## Ni(Me-amd)2 → SiH₃CH₃ thermal ALD cycle for NiSi on Ni/Si-terminated NiSi(010) (axes b < a < c), doses: 10 Pa for 2 s then 100 Pa for 10 s, with 5 s purges, Me-amd: N,N'-dimethylacetamidinate
a mean-field microkinetic model on r2SCAN+rVV10//rev-vdW-DF2 (worse than guessing on published processes) results
remark: this model missed its lab check; growth from the precursor alone may be false; the precursor already loosens a ligand as it lands; the model has no sink for the precursor's carbon, so any that stays limits growth; saturation is unsure, as dense layers rebuild the surface; unlimited, CVD-like growth from an endless supply of gas, off the film's composition, with solid C favoured; the amount may depend on the film's assumed reach
net Ni loading per cycle at T = 300 °C: 50 atoms/nm²
net Si loading per cycle at T = 300 °C: 100 atoms/nm²
net Ni loading per cycle at T = 400 °C: 800 atoms/nm²
net Si loading per cycle at T = 400 °C: 1600 atoms/nm²

## Ni growth on Ni(111) by thermal ALD with alternating pulses of Ni(acac)2 and Al(CH₃)₃, doses: 10 Pa for 2 s then 100 Pa for 10 s, with 5 s purges, acac: acetylacetonate
a mean-field microkinetic model on r2SCAN+rVV10//rev-vdW-DF2 (worse than guessing on published processes) results
remark: this model missed its lab check; the model has no sink for the precursor's carbon, so any that stays limits growth; the cycles deposit an excess of the co-reactant's metal, with solid C favoured; the co-reactant alone keeps depositing its own metal
net Ni loading per cycle at T = 300 °C: 0.00 atoms/nm²
net Ni loading per cycle at T = 400 °C: 0.00 atoms/nm²